Calculated properties

With r2SCAN with HSE06's shift, we obtain for amorphous ZnO-GeO2-In2O3-Ga2O3 (21.5 mol% GeO2, 7.3 mol% In2O3 and 5.6 mol% Ga2O3, balance ZnO) (remark: a learned potential made the glass) a n(633 nm) of 1.976.

With r2SCAN with HSE06's shift, we obtain for amorphous In56Sn38Ga6 oxide (remark: a learned potential made the glass) a n(633 nm) of 2.106.

With r2SCAN with HSE06's shift, we obtain for amorphous B64N36 (density 2.437 g/cm³) (remark: a learned potential made the glass; this method failed a lab check: refractive index) a n(633 nm) of 2.522.

With r2SCAN with HSE06's shift, we obtain for amorphous C19H16O7Si58 (density 2.457 g/cm³) (remark: a learned potential made the glass; this method failed a lab check: refractive index) a n(633 nm) of 3.265.

Calculations on amorphous H14N34O8Si44 (density 2.745 g/cm³) with r2SCAN with HSE06's shift (remark: a learned potential made the glass; this method failed a lab check: refractive index) yield a n(633 nm) of 2.470.

Calculations on amorphous N0.38H0.32Si0.3 (density 2.204 g/cm³) with r2SCAN with HSE06's shift (remark: a learned potential made the glass; this method failed a lab check: refractive index) yield a n(633 nm) of 1.863.

Calculations on amorphous ZnO-GeO2-Ga2O3 (18.5 mol% GeO2 and 8.7 mol% Ga2O3, balance ZnO) with r2SCAN with HSE06's shift (remark: a learned potential made the glass) yield a n(633 nm) of 1.946.

Calculations on amorphous Sn0.69In0.22Ga0.09O1.845 with r2SCAN with HSE06's shift (remark: a learned potential made the glass) yield a n(633 nm) of 2.091.

Calculations on amorphous N37Si30H27O6 at 2.627 g/cm³ with r2SCAN with HSE06's shift (remark: a learned potential made the glass; this method failed a lab check: refractive index) yield a n(633 nm) of 1.956.

With r2SCAN with HSE06's shift, we obtain for amorphous Si0.78H0.22 (density 1.962 g/cm³) (remark: a learned potential made the glass; this method failed a lab check: refractive index) a n(633 nm) of 3.582.

Calculations on amorphous ZnO-SiO2 (25 mol% SiO2, balance ZnO) with r2SCAN with HSE06's shift (remark: a learned potential made the glass) yield a n(633 nm) of 1.821.

With r2SCAN with HSE06's shift, we obtain for amorphous ZnO-MgO-Ga2O3-WO3 (21.8 mol% MgO, 7.3 mol% WO3 and 3.6 mol% Ga2O3, balance ZnO) (remark: a learned potential made the glass) a n(633 nm) of 1.968.

With r2SCAN with HSE06's shift, we obtain for amorphous ZnO-Ga2O3 (28.2 mol% Ga2O3, balance ZnO) (remark: a learned potential made the glass) a n(633 nm) of 1.958.

With r2SCAN with HSE06's shift, we obtain for amorphous In68Ga32 oxide (remark: a learned potential made the glass) a n(633 nm) of 2.077.

Calculations on amorphous In2O3/Al2O3-doped ZnO (13.3 mol% In2O3 and 7.9 mol% Al2O3) with r2SCAN with HSE06's shift (remark: a learned potential made the glass) yield a n(633 nm) of 2.018.

Calculations on amorphous SnO2-ZnO-In2O3-Ga2O3 (21.3 mol% ZnO, 10.1 mol% In2O3 and 8.3 mol% Ga2O3, balance SnO2) with r2SCAN with HSE06's shift (remark: a learned potential made the glass) yield a n(633 nm) of 2.065.

Calculations on amorphous Si43N31H26 at 1.986 g/cm³ with r2SCAN with HSE06's shift (remark: a learned potential made the glass; this method failed a lab check: refractive index) yield a n(633 nm) of 2.283.

Calculations on amorphous In2O3-SnO2-SiO2 (34.2 mol% In2O3 and 28.2 mol% SiO2, balance SnO2) with r2SCAN with HSE06's shift (remark: a learned potential made the glass) yield a n(633 nm) of 1.933.

With r2SCAN with HSE06's shift, we obtain for amorphous B41C25N25H9 at 2.313 g/cm³ (remark: a learned potential made the glass; this method failed a lab check: refractive index) a n(633 nm) of 2.315.

Calculations on amorphous Sn56In27Si12Hf5 oxide with r2SCAN with HSE06's shift (remark: a learned potential made the glass) yield a n(633 nm) of 2.019.

Calculations on amorphous In0.92Sn0.08O1.54 with r2SCAN with HSE06's shift (remark: a learned potential made the glass) yield a n(633 nm) of 2.160.

Calculations on amorphous Si0.52N0.29C0.1H0.09 (density 2.494 g/cm³) with r2SCAN with HSE06's shift (remark: a learned potential made the glass; this method failed a lab check: refractive index) yield a n(633 nm) of 2.759.

Calculations on amorphous Zn72Ga20Al8 oxide with r2SCAN with HSE06's shift (remark: a learned potential made the glass) yield a n(633 nm) of 1.966.

With r2SCAN with HSE06's shift, we obtain for amorphous In2O3-Ga2O3-Al2O3-GeO2 (13.2 mol% Ga2O3, 11.3 mol% GeO2 and 5.7 mol% Al2O3, balance In2O3) (remark: a learned potential made the glass) a n(633 nm) of 2.050.

Calculations on amorphous Si0.45N0.21C0.18H0.16 (density 2.093 g/cm³) with r2SCAN with HSE06's shift (remark: a learned potential made the glass; this method failed a lab check: refractive index) yield a n(633 nm) of 2.258.

Calculations on amorphous Zn0.42In0.35Sn0.23O1.405 with r2SCAN with HSE06's shift (remark: a learned potential made the glass) yield a n(633 nm) of 2.122.

With r2SCAN with HSE06's shift, we obtain for amorphous In0.79Sn0.15Si0.06O1.605 (remark: a learned potential made the glass) a n(633 nm) of 2.082.

With r2SCAN with HSE06's shift, we obtain for amorphous Si0.55H0.45 (density 2.145 g/cm³) (remark: a learned potential made the glass; this method failed a lab check: refractive index) a n(633 nm) of 3.453.

With r2SCAN with HSE06's shift, we obtain for amorphous In61Al29Sn10 oxide (remark: a learned potential made the glass) a n(633 nm) of 1.979.

Calculations on amorphous In2O3-GeO2-SnO2 (35 mol% GeO2 and 25.2 mol% SnO2, balance In2O3) with r2SCAN with HSE06's shift (remark: a learned potential made the glass) yield a n(633 nm) of 2.013.

Calculations on amorphous In2O3-SiO2-Ga2O3 (30.5 mol% SiO2 and 8.5 mol% Ga2O3, balance In2O3) with r2SCAN with HSE06's shift (remark: a learned potential made the glass) yield a n(633 nm) of 1.965.

With r2SCAN with HSE06's shift, we obtain for amorphous Zn0.72Sn0.28O1.28 (remark: a learned potential made the glass) a n(633 nm) of 2.066.